Computed values

Q: What does r2SCAN+rVV10 give for wurtzite Al0.67Sc0.33N with Si on 6.25% of the cation sites and compensating vacancies on 2.08% of the cation sites (stress-free, one quasi-random Al28Sc16Si3N48 cell, single domain) (remark: not checked against measurements)?
A: The piezoelectric stress constant e33 is 2.40 C m⁻², the piezoelectric stress constant e31 is -0.64 C m⁻², the piezoelectric stress constant e15 is -0.31 C m⁻² and the effective thin-film piezoelectric coefficient e31,f is -2.11 C m⁻².

Q: What does DFT (PBEsol) give for a single Mo adatom on fluorinated α-Al2O3(0001), with 15.3 bridging F per nm² (unreacted with the surface) (remark: the same calculation in r2SCAN+rVV10 missed its lab check)?
A: The energy released on adsorbing a free atom from vacuum (positive if exothermic) is 0.01 eV.

Task: estimate the ωB97X-D3(BJ) result for the bimolecular oxidative-addition reaction between CuCl(g) and SiH4(g) producing CuH(SiH3)Cl(g) (remark: a species has a lower, rearranged form; a species is a high-lying triplet, not what would really form).
Answer: product Si-H distance for the bond that was broken 3.91 Å, Si-H Mayer BO (cleaved bond, product) 0.00, r(Cu–Si) for the bond formed in the product 2.49 Å, BO_Mayer(Cu–Si) of the new bond in the product 0.50, r(Cu–H) for the bond formed in the product 1.52 Å and BO_Mayer(Cu–H) of the new bond in the product 0.77

Q: What does r2SCAN+rVV10//rev-vdW-DF2 give for solid Ru(C10H14)(acac)2 (C10H14 has SMILES CC1=CCC2C=CCC1C2) (molecular crystal in the P21/c structure, primitive cell of 4 formula units) (remark: the same calculation in rev-vdW-DF2 missed its lab check on differences between like compounds)?
A: The sublimation energy at 0 K without ZPE is 138.8 kJ mol⁻¹ and the enthalpy of sublimation at 298 K, estimated as the static sublimation energy minus 2RT is 133.9 kJ mol⁻¹.

Q: What does r2SCAN meta-GGA give for P at the Σ3 (112)[1-10] symmetric tilt grain boundary in bcc Mo (substituting on the most open Mo site, one solute atom per 0.73 nm²) (remark: this method missed its lab check)?
A: The solute segregation energy, referenced to a substitutional site in bulk Mo (negative values favour segregation) is -0.16 eV.

Q: What does HSE06 on r2SCAN geometries give for an In atom (bonded to 5 O; 3.18 Å from the defect) at interstitial H (charge +1; as a hydroxyl; nearest metals Zn at 2.3 Å, In at 2.6 Å, In at 2.7 Å, In at 2.9 Å and In at 2.9 Å) in amorphous multicomponent oxide with In, Ga and Zn cations in a mole ratio of 2:1:1 (remark: such values missed their lab check, which had only other elements; a learned potential made the glass)?
A: The ¹¹⁵In NQCC (C_Q) is 217 MHz.

Q: What does HSE06-D3(BJ)//r2SCAN+rVV10 give for the reaction C3H9OSi* + H* → C3H10OSi at a full inhibitor layer of hexamethyldisilazane (bound by SiMe3(NHSiMe3) + H* → SiC3H9* + SiC3H11N; 2.5 per nm²) on amorphous HfO2 with 6.7×10¹⁴ OH/cm² (1.19 nm² surface unit cell) (remark: r2SCAN+rVV10 missed its lab check on layers' densities and losses; one patch of a glass that a learned potential made)?
A: The energy barrier is 0.80 eV, the E_rxn, adsorbed final state is 0.78 eV, the reaction energy after desorption of the gaseous product is 2.31 eV and the energy cost of desorbing the volatile by-product is 1.53 eV.

Task: estimate the ωB97M-V//ωB97X-D3(BJ) result for the gas-phase reaction WCl5 + HCOOH → W(HCOO)Cl4 + HCl.
Answer: Eckart-barrier tunneling enhancement factor at the highest saddle point at 100 °C 1, Eckart-barrier tunneling enhancement factor at the highest saddle point at 200 °C 1, Eckart-barrier tunneling enhancement factor at the highest saddle point at 300 °C 1 and Eckart-barrier tunneling enhancement factor at the highest saddle point at 400 °C 1

Task: estimate the PBEsol + a Boltzmann size-effect model result for L12 Al3Lu (single-crystalline, specularity parameter p = 0, average over crystal orientations) (remark: not checked against measurements; its bulk resistivity comes from a calculation that missed its lab check).
Answer: 295 K resistivity of a square nanowire, 5 nm × 5 nm cross-section 32.0 μΩ·cm, 295 K resistivity of a square nanowire, 10 nm × 10 nm cross-section 19.8 μΩ·cm, 295 K resistivity of a square nanowire, 20 nm × 20 nm cross-section 13.5 μΩ·cm and 295 K resistivity of a square nanowire, 50 nm × 50 nm cross-section 9.66 μΩ·cm

Q: What does DFT (PBEsol) give for single missing O atom in a stack of amorphous HfO2 between two TaN(001) electrodes with 4.8 further O atoms per nm² (2.0 angstrom from the electrode's outer atomic plane at interface no. 2, bonding partners 2 Hf and 1 Ta, 8.0×10¹³ per square centimetre) (remark: one site in one model; the defect moves or rebonds away from this site; not checked against measurements)?
A: The ΔE_f at the gate-electrode Fermi level, O2 molecules as reference is 5.00 eV, the oxygen scavenging energy of this site, with the O filling an existing N vacancy of the electrode (negative = favorable) is 3.06 eV and the relocation energy of oxygen from this site to the nearest interface (negative if favorable) is 2.51 eV.

Q: What does rev-vdW-DF2//r2SCAN+rVV10 give for VOCl3 adsorbed on α-cristobalite SiO2(101) with 4.9 single silanols per nm² (coverage 0.61 per nm², intact) (remark: the same calculation in r2SCAN+rVV10 missed its lab check)?
A: The adsorption energy, negative when adsorption is favourable is -0.37 eV.

Task: estimate the r2SCAN+rVV10 result for wurtzite GaN alloyed with Zn and Zr at 8.33% and 8.33% of the cation sites, respectively (σ = 0, single SQS configuration, Ga40Zn4Zr4N48) (remark: not checked against measurements).
Answer: a-axis lattice parameter 3.224 Å and c 5.194 Å

Task: estimate the r2SCAN+rVV10 result for a regular Si-N bond near the interface of Si3N4 on Si(001) (0.5 Å into the Si from interface 1, total charge 0, reaction: Si-N + H2O → Si-OH + H-N) (remark: one path at one site in one model; the start is hardly a minimum; not checked against measurements).
Answer: forward activation energy 0.01 eV and energy change of the reaction (products minus reactants) -0.58 eV

Q: What does r2SCAN+rVV10 give for o-Hf0.75Zr0.25O2 (Pca2₁, polar) (0 GPa, one Hf24Zr8O64 quasirandom supercell, spatially uniform +P to −P switching, tetragonal pathway)?
A: The volume per cation site (TS) is 33.32 Å^3 and the calculated E_g (at the transition state) is 4.99 eV.

Task: estimate the ωB97X-D3(BJ) result for gaseous Mo(C2H4)(CO)4⁺ (doublet, cation of: tetracarbonyl(ethylene)molybdenum).
Answer: Hirshfeld atomic charge of Mo 0.48 e, net charge on the bound ethylene molecule from Hirshfeld population analysis 0.16 e, least positive Hirshfeld partial charge among the CO ligands 0.07 e, highest q_Hirshfeld among the carbonyl ligands 0.15 e, Hirshfeld spin on Mo 0.73 and Hirshfeld spin population on the ethylene ligand 0.02

Task: estimate the HSE06 on r2SCAN geometries result for an O atom (neighbours Ga at 1.81 Å (which has 3 O), Ga at 1.93 Å (5 O), Zn at 2.07 Å (5 O), Ga at 2.28 Å (5 O); 3.01 Å from the defect) at an O vacancy (charge +1; the missing O was bonded to 2 Ga and 1 Zn; nearest metals Ga at 1.8 Å, Ga at 1.9 Å, Zn at 2.2 Å, Zn at 3.6 Å and Zn at 3.7 Å) in amorphous multicomponent oxide with In, Ga and Zn cations in a mole ratio of 1:4:1 (remark: not checked against measurements; a learned potential made the glass; this form is never the stable one in HSE06).
Answer: contact hyperfine parameter for O-17 -21.3 MHz, smallest-magnitude principal value of the ¹⁷O hyperfine tensor -11.5 MHz, ¹⁷O hyperfine tensor eigenvalue of second-largest magnitude -11.6 MHz and largest-magnitude principal value of the ¹⁷O hyperfine tensor -40.6 MHz

Q: What does harmonic transition-state theory on rev-vdW-DF2 give for the reaction Mo(NH2)Cl* + H* → Mo(NH2)* + HCl* on Mo/N-terminated β-Mo2N(001) (remark: this method missed its lab check on barriers; the saddle is only one stage's, and another may be higher; DFT didn't follow the whole path)?
A: The log10 of the reverse rate constant in s⁻¹ at 300 °C, per site at unit coverages is 9.9.

Task: estimate the HSE06 + Boltzmann transport with a constant mean free path result for AgCdSb (space group F-43m) (r2SCAN-relaxed structure) (remark: the same calculation in r2SCAN missed its lab check; without dispersion, so weakly bound layers or chains may lie too far apart; the mean Hall coefficient's sign depends on the scattering that is assumed).
Answer: initial slope dρ_H/dB of the ordinary Hall resistivity at 295 K (negative if electron-like) 0.855 ×10⁻¹⁰ m³/C

Q: What does r2SCAN+rVV10//rev-vdW-DF2 give for the reaction ZnF2* → ZnF* + F* on Ru(0001) (remark: this method puts whole depositions too far uphill)?
A: The energy change of the surface reaction, each species adsorbed on its own is 0.11 eV.

Q: What does r2SCAN meta-GGA give for an In atom (bonded to 5 O at 2.05 to 2.26 Å) in amorphous In-Ga oxide (In:Ga = 1:2) (defect-free, quenched sample 1) (remark: such values missed their lab check, which had only other elements; a learned potential made the glass)?
A: The ¹¹⁵In NQCC (C_Q) is 275 MHz and the electric-field-gradient (EFG) asymmetry η is 0.22.

Task: estimate the r2SCAN meta-GGA result for the (a+c)-type threading dislocation in GaN (space group P63mc) (Burgers vector b = 1/3⟨11-23⟩, ξ ∥ [0001], glide plane (1-100), most stable core structure found, periodic dipole array, core–core distance 17 Å) (remark: not checked against measurements; microscopy shows another core structure).
Answer: shortest Ga–N bond in the dislocation core 1.84 Å and largest Ga–N bond distance in the core region 2.31 Å

Q: What does DFT (PBEsol) give for YSi (space group Cmcm) (remark: not checked against measurements)?
A: The Schottky defect formation energy per formula unit, non-interacting defects is 4.56 eV, the antisite pair formation energy (non-interacting defects) is 7.21 eV, the yttrium vacancy-interstitial pair formation energy, defects far apart is 8.43 eV and the silicon vacancy-interstitial pair formation energy, defects far apart is 5.16 eV.

Q: What does rev-vdW-DF2//r2SCAN+rVV10 give for the etch step *AlCl + *Cl → AlCl2(g) (the Al is an adatom, and takes Cl from the terrace) on Al(111) with 5.4 Cl per nm² on its terrace (1.10 nm² cell) (remark: not checked against measurements; another form of the site takes a further ligand with no barrier; the open-shell product is less sure)?
A: The ΔE_rxn including desorption of the products is 1.73 eV.

Task: estimate the HSE06 hybrid DFT result for interstitial B in diamond cubic Si (space group Fd-3m) (with the pure elements as reservoirs) (remark: a lower state may be missing; not checked against measurements).
Answer: ΔE_f(q = -1) with the Fermi energy at the VBM 4.88 eV

Task: estimate the LAK on r2SCAN geometries result for a Ga atom (bonded to 5 O; 3.46 Å from the defect) at interstitial H (charge -1; as H on metal; nearest metals Ga at 1.6 Å, Ga at 2.8 Å, Ga at 2.9 Å, Ga at 3.0 Å and Ga at 3.2 Å) in amorphous Ga2O3 (remark: such values missed their lab check; a learned potential made the glass; usually not the lowest form at this charge).
Answer: ⁷¹Ga NMR quadrupolar coupling parameter C_Q 13.1 MHz

Q: What does ωB97M-V//ωB97X-D3(BJ) give for the gas-phase dissociative ionization e⁻ + Ti(OiPr)4 → Ti(OiPr)3⁺ + OiPr + 2 e⁻ (remark: not checked against measurements)?
A: The thermochemical threshold at 0 K is 10.47 eV.

Q: What does transition-state theory on r2SCAN+rVV10 give for one CO molecule in porous organosilicate glass (SiCOH) with two methyl groups to three Si (modelled as Si27C18O45H54) (at one cell's bottleneck, centred 3.02 Å from the nearest atom of the undisturbed glass, closest contact O to H 2.97 Å) (remark: not checked against measurements; the glass is a bond-switching model; a lower path may be missing; the top is approximate, as no saddle converged; uncertain by an order of magnitude or more; a real film may be far more permeable)?
A: The log10 P at 25 °C for that cell (dilute-gas permeability P in mol/(m·s·Pa)) is -11.7, the log10 P at 200 °C for that cell (dilute-gas permeability P in mol/(m·s·Pa)) is -12.1 and the log10 P at 400 °C for that cell (dilute-gas permeability P in mol/(m·s·Pa)) is -12.2.

Task: estimate the r2SCAN+rVV10 result for Co in place of Zn at the 180° domain wall on (21-30) in wurtzite ZnO (an IDB* with a kink every 2½ cells, whose step moves those kinks, charge 0, one defect per 89 Å² of wall) (remark: not checked against measurements).
Answer: activation energy for the domain wall to step through the defect (easier direction) 0.541 eV, barrier to the wall stepping through the defect in the less favorable direction 0.542 eV, E_a for domain-wall motion past the defect (overall, easy direction) 0.541 eV, highest overall energy barrier for domain-wall motion past the defect in the harder direction 0.545 eV and DW migration barrier, defect-free, same wall area 0.491 eV

Task: estimate the RPBE ΔSCF on r2SCAN+rVV10 geometries result for a Br atom (bonded to 3 Ir of the surface; one of 2 alike) of reacted Br2 (split into 2 × Br (on Ir)) on pristine Ir(111) (adsorbed at a surface density of 0.98 × 10¹⁴ per cm²) (remark: not checked against measurements; other products may be lower).
Answer: Br 3d5/2 core-level shift (CLS) in binding energy from Br bonded to Br in the free Br2 molecule, after addition of the adsorbate-free work function -2.68 eV

Task: estimate the LC-ωPBE-D3(BJ)/SMD//B3LYP-D4 result for the splitting of the SiH(OH)-Si bond by HF2⁻ at a (100)-type edge atom of a water-solvated ten-atom silicon cage with dangling bonds saturated by hydrogen (microsolvated by 3 extra waters, 1 mol/L etchant, associative route) (remark: this method missed its lab check; the change with temperature is unreliable; the vibrations don't confirm a saddle).
Answer: per-bond log10 TST rate (rate in s⁻¹) for 1 M etchant at T = 80 °C -0.8

Q: What does rev-vdW-DF2 give for the reaction Al(CH3CH(CH2)CH3)I2* → Al(CH3CH(CH2)CH3)I* + I* on Al/Sc-terminated Al3Sc(111)?
A: The aluminum-iodine distance in the activated complex (bond being broken) is 3.13 Å, the imaginary frequency of the transition state (magnitude, rigid slab) is 24 cm⁻¹, the Q_ads^TS (Bader, net) is -0.85 e and the ΔE_ZPE‡ for the forward reaction is 0.00 eV.

Q: What does B3LYP-D4/C-PCM give for the intermediate in the aqueous cleavage of the Si-O bond of Si(OSiH3)2(CH3)-OSiH3 (a cluster model of a low-k organosilicate) by H2O2 (keeping its O-O bond) (3 further explicit waters, etchant at 1 mol/L, associative path; at this point: adduct)?
A: The length of the Si–O bond to the leaving group is 1.709 Å.